optB88-vdW//r2SCAN+rVV10 run on a-Si3N4 surface bearing 4.3 NH2 groups and 4.3 NH groups per nm², reaction N-H* + MoCl5 → N-MoCl4* + HCl at a full inhibitor layer of benzotriazole (bound by benzotriazole + NH2* → C6H4N3* + NH3; 3.4 per nm²), in-plane cell area 1.16 nm² (remark: not checked against measurements; a higher saddle may lie on the way; an unconfirmed saddle; its edge-sharing tetrahedra may be unusually reactive; one patch of a glass that a learned potential made; the slab has a lower form) finished: transition-state energy (relative to the separated reactants) = 1.65 eV, activation barrier (from the adsorbed state) = 2.57 eV, shift of the transition-state energy by the inhibitor (inhibited less uninhibited surface, each at its best site) = 2.67 eV
DFT (r2SCAN) run on Rh (space group Fm-3m), under a constant hydrostatic pressure of 4 GPa, in shear on (111) along [11-2], other stresses relaxed, stress and strain counted from the hydrostatic state finished: distance between the Rh-Rh neighbours that the load stretches most (at 14% shear strain) = 2.875 Å, distance between the Rh-Rh neighbours that the load stretches most (at 17.5% shear strain) = 2.936 Å
DFT (r2SCAN) run on interfacial P at coincident Ru(0001)/3C-SiC(111) (Si-terminated), most compressed Ru site, solute density 1/0.76 nm⁻², coincidence cell 4:3, twist 30°, ε(SiC) = 1.4%, 1.4% (remark: not checked against measurements; an idealized interface, with no sites tried inside the SiC) finished: segregation energy from a substitutional site in bulk Ru (negative if bound) = -0.06 eV
HSE06 on r2SCAN geometries run on non-crystalline InGaZnO4 formed by cooling at 3 kelvin per picosecond, Zn atom (bonded to 3 O; to 4 O without the defect; 3.22 Å from the defect) at interstitial H (charge -1; as a hydroxyl; nearest metals Ga at 2.4 Å, Ga at 2.5 Å, Zn at 2.5 Å, Ga at 2.8 Å and In at 2.8 Å) (remark: such values missed their lab check; a learned potential made the glass; the structure isn't a minimum in HSE06; metals trap two of the electrons, and in HSE06 such forms are almost never as stable as charge +1; includes a lasting rearrangement of the glass) finished: quadrupole coupling C_Q of ⁶⁷Zn = 18.0 MHz
a mean-field microkinetic model on r2SCAN+rVV10//rev-vdW-DF2 (worse than guessing on published processes) run on thermal ALD of NbSi2 on Si-terminated NbSi2(10-12) from Nb(N(CH3)2)5, then SiH3Cl, doses: 10 Pa for 2 s then 100 Pa for 10 s, with 5 s purges (remark: this model missed its lab check; growth from the precursor alone may be false; the model has no sink for the precursor's carbon, so any that stays limits growth; saturation is unsure, as dense layers rebuild the surface; no growth of NbSi2, with solid SiC favoured; that may be false, as this functional puts deposition too far uphill) finished: net Nb growth per cycle (300 °C) = 0.00 atoms/nm², net Si growth per cycle (300 °C) = 0.00 atoms/nm², net Nb growth per cycle (400 °C) = 0.065 atoms/nm², net Si growth per cycle (400 °C) = 0.13 atoms/nm²
transition-state theory on optB88-vdW//r2SCAN+rVV10 run on Ru(0001) (clean surface), reaction [C2H5O]* + HfI4 → I* + [C2H5O]HfI3 at a full inhibitor layer of ethanol (bound by EtOH → C2H5O* + ½ H2; 5.7 per nm²), less one molecule per cell,, supercell area 1.57 nm², p_gas = 10 Pa (remark: not checked against measurements; a lower path may exist; from a constrained structure, not a true saddle; the separated products may be too high; the top may be a constrained point on the way into the layer; with estimated vibrations) finished: log10 of the net rate per site in s⁻¹, ignoring competing reactions (150 °C) = -0.5, log10 of the net rate per site in s⁻¹, ignoring competing reactions (250 °C) = -0.8, log10 of the net rate per site in s⁻¹, ignoring competing reactions (350 °C) = -1.0
HISS run on O2 molecule at an interstitial site in amorphous InGaZnO with an In:Ga:Zn ratio of 1:1:2, next to a void, where at charge 0 it settles as molecular O2 in the triplet state, both O atoms lacking bonds to metal cations (remark: a learned potential made the glass; not checked against measurements, and a related check on crystals missed; one site in one model) finished: effective correlation energy U = 0.16 eV
r2SCAN on r2SCAN+rVV10 geometries run on clean (100) surface of silicon with p(2×2) ordering of buckled dimers, Si atom (bonded to 3 C and Cl) of intact adsorbed SiMe3Cl, coverage = 0.85/nm2 (remark: at best metastable, as a reacted form is lower) finished: Bader charge of Si (ground state) = 2.79 e
rev-vdW-DF2 run on Ag_3 cluster on hydroxylated α-Al2O3(0001) with 15.3 bridging OH groups per nm², lowest-energy isomer identified, without surface reaction (remark: the same calculation in r2SCAN+rVV10 missed its lab check) finished: binding energy per atom against isolated adatoms (positive if bound) = 0.81 eV, energy to detach one atom as an isolated adatom = 0.73 eV, energy per atom relative to the bulk metal = 1.48 eV, binding energy per atom against free atoms (positive if bound) = 1.29 eV
LAK + Landauer transport run on S substituting for Al at the Σ3 (112)[1-10] symmetric tilt grain boundary in CsCl-type RuAl, areal solute density 4.59 atoms/nm² (remark: the same calculation in r2SCAN missed its lab check on pure metals' clean boundaries; may not be converged) finished: specific resistance added to the clean boundary's = 0.286 fΩ m², specific resistance = 0.983 fΩ m², mean electron reflection probability = 57.3 %, Landauer conductance per area = 0.5828 ×10¹⁵ S/m²
hybrid DFT (HSE06) run on nitrogen substituting for oxygen in amorphous indium gallium oxide with In:Ga = 1:2, site: O, original first shell: 3 Ga at 1.90/1.90/1.97 Å + 1 In at 2.54 Å (remark: a learned potential made the glass; not checked against measurements, and a related check on crystals missed; one site in one model) finished: reaction energy of filling the O vacancy (negative if favourable) (from ½N2, charge 0 when empty and -1 when filled, Fermi level at the conduction band minimum) = -1.67 eV, reaction energy of filling the O vacancy (negative if favourable) (from ½N2, charge +2 when empty and -1 when filled, Fermi level at the conduction band minimum) = -1.68 eV
transition-state theory on HSE06-D3(BJ)//r2SCAN+rVV10 run on methylated a-SiO2 (SiOCH model) with 2.8 Si-CH3 and 1.4 OH per nm², reaction O-H* + TiBr4 → O-TiBr3* + HBr, supercell area 1.45 nm², p_gas = 10 Pa (remark: r2SCAN+rVV10 missed its lab check on sticking probabilities; one patch of a glass that a learned potential made; the slab may have a lower form) finished: Arrhenius activation energy of the reaction from the adsorbed state (250 °C) = 0.41 eV, log10 of the rate constant of the reaction from the adsorbed state in s⁻¹ (250 °C) = 8.9, log10 of the reverse rate constant in s⁻¹ (250 °C) = 6.2, log10 of the reaction probability per collision (250 °C) = -2.3
r2SCAN+rVV10 run on SiH3(NMe2) adsorbed on bare TiN(100), coverage 0.86 per nm², intact finished: deformation energy of the surface = 0.40 eV, deformation energy of the adsorbate = 2.44 eV, interaction energy of the deformed adsorbate and surface = -4.67 eV, nonlocal dispersion term of the adsorption energy = -0.52 eV
HSE06 on r2SCAN geometries run on non-crystalline In–Ga–Zn oxide with [In]:[Ga]:[Zn] = 1:3:2, Zn atom (bonded to 5 O; 2.90 Å from the defect) at an O vacancy holding one H (charge +1; as H on metal; the missing O was bonded to 1 In and 3 Ga; nearest metals Ga at 1.6 Å, Ga at 2.3 Å, In at 2.4 Å, Ga at 2.5 Å and Ga at 3.1 Å) (remark: such values missed their lab check; a learned potential made the glass) finished: quadrupole coupling C_Q of ⁶⁷Zn = -18.8 MHz
RPBE + Boltzmann transport run on D022 NbPd3 (space group I4/mmm) (remark: the same calculation in r2SCAN missed its lab check) finished: phonon-limited resistivity at 673 K (along a) = 28.3 μΩ cm, phonon-limited resistivity at 673 K (along c) = 52.7 μΩ cm, phonon-limited resistivity at 673 K (averaged over directions) = 33.5 μΩ cm
HSE06+rVV10 on r2SCAN+rVV10 geometries run on single Cr atom on freestanding monolayer h-BN with one B vacancy, adsorbed state, 71-atom supercell of the sheet finished: highest filled level relative to the vacuum (on the atom's side) = -5.90 eV, lowest empty level relative to the vacuum (on the atom's side) = -1.81 eV